According to MACE-MPA-0 (machine-learned potential), cubic BaVO3 (+1.5% uniaxial strain along [111]) has an energy relative to the unstrained cell of 2.193 meV/atom and a uniaxial stress, positive in tension of 3.600 GPa.